DFT results

When N on O's site next to interstitial H in Si2N2O in Cmc21 (charge -1, spin 1/2, about Cs symmetry, nucleus: Si with 4 N at 1.70 to 1.82 Å, with the most spin, mean of 2 alike) is calculated with hybrid DFT (HSE06) (remark: this charge is never the stable one; the isotropic part lacks core polarization), the principal ²⁹Si hyperfine value (smallest in size) is -67.7 MHz, the principal ²⁹Si hyperfine value (middle in size) is -68.3 MHz and the principal ²⁹Si hyperfine value (largest in size) is -124 MHz.
We ran RPBE on rescaled PBEsol geometries on the step along [1-10] on the (110) surface of Cu in Fm-3m (unreconstructed, one layer high, from the vicinal (3 3 -1) surface with terraces 5.3 Å wide) (remark: the same calculation in r2SCAN+rVV10 missed its lab check) and found that its step formation energy per period is 1 meV and its step formation energy per length is 0.4 meV/Å.
When LaAg2In in Fm-3m (r2SCAN structure) is calculated with LAK + Boltzmann transport with a constant relaxation time (remark: the same calculation in r2SCAN missed its lab check on Hall coefficients for a constant mean free path; the lattice has imaginary phonons at 295 K in one or more functionals), the ordinary weak-field Hall coefficient at 295 K (negative if electron-like) is -0.504 ×10⁻¹⁰ m³/C.
When a surface O atom (bonded to H and 5 Mg; donating 2 H bonds to O; 0.2 Å above the adsorbate-free surface's top heavy atom) beside reacted acetylacetone (enol) (split into C5H7O2 (on Mg) and H (on O)) on clean MgO(100) surface (coverage = 0.71/nm2) is calculated with r2SCAN on r2SCAN+rVV10 geometries (remark: other products may be lower), the Bader charge of O (ground state) is -1.56 e and the Bader charge of O (with the core hole, counting its charge) is -0.95 e.
We ran optB88-vdW//rev-vdW-DF2 on CH3OH* → CH3* + OH* on TiSi2(021) (C49, Si-term., a < c < b) (remark: not checked against measurements) and found that its reaction energy (each species adsorbed separately) is -2.24 eV.
When the perovskite modification of CaZrO3 ((001)-oriented film under -1% biaxial strain, space group P21/m, pseudocubic setting with a ≤ b) is calculated with DFT (PBEsol) (remark: the same calculation in PBEsol on the r2SCAN+rVV10 structure missed its lab check), the optical permittivity along a is 4.71, the optical permittivity along b is 4.62 and the optical permittivity along c is 4.72.
When the Σ3 (111) twin boundary in B20 CoSi is calculated with DFT (PBEsol) (remark: not checked against measurements), the grain boundary energy is 1.397 J/m².
We ran RPBE//rev-vdW-DF2 on the reaction Al(CH3CH(CH2)CH3)2(acac)* → Al(CH3CH(CH2)CH3)(acac)* + CH3CH(CH2)CH3* on Al/Ir-terminated IrAl(110) (acac: acetylacetonate) (remark: this method puts whole depositions too far uphill) and found that its reaction energy (each species adsorbed separately) is -1.01 eV.
We ran hybrid DFT (HSE06) on the V_O-N_O associate in HZO in Pc, No. 7 (alloy with ordered site occupancies, energetically preferred defect structure taken separately for each charge) (remark: the supercell may bias an open shell's anisotropy; its two charges lie on unlike sites or axes; not checked against measurements) and found that its transition level above the valence band top at a hydrostatic volume change of -1.5% (0/-1) is 4.094 eV, its transition level above the valence band top at a hydrostatic volume change of +1.5% (0/-1) is 4.084 eV, its transition level above the valence band top at -2% biaxial strain in the (001) plane (0/-1) is 4.220 eV, its transition level above the valence band top at -1% strain under uniaxial stress along [100] (0/-1) is 4.085 eV and its transition level above the valence band top at +1% strain under uniaxial stress along [100] (0/-1) is 4.089 eV.
We ran PBEsol on HSE06 geometries on the Zn_Si-Sn_Si associate in diamond cubic silicon in Fd-3m, No. 227 (charge -1, spin 1/2, about C3v symmetry, nucleus: Si with 4 Si at 2.35 to 2.36 Å, 7.67 Å from the atom with the most spin, mean of 3 alike) (remark: the isotropic part lacks core polarization) and found that its isotropic ²⁹Si hyperfine coupling a is -8.26 MHz and its axial ²⁹Si hyperfine coupling b (A∥ = a + 2b) is -1.78 MHz.
We ran CCSD(T)//ωB97X-D3(BJ) on electron-impact ion-pair formation from gas-phase SbO(OH) yielding SbO⁺ and OH⁻ (remark: not checked against measurements) and found that its thermochemical threshold energy at 0 K is 9.90 eV.
When the ligand transfer F* + SiCl4 → Cl* + SiFCl3, which hands Cl to a top Al atom (originally bonded to 3 O and 3 F) on fluorine-passivated α-Al2O3(0001) with 15.3 fluorine atoms per nm² (in-plane supercell area: 1.37 nm2) is calculated with HSE06-D3(BJ)//r2SCAN+rVV10 (remark: not checked against measurements; a surface atom is also pulled from its site), the reaction energy (from the separated reactants to the adsorbed products, before desorption) is 1.76 eV.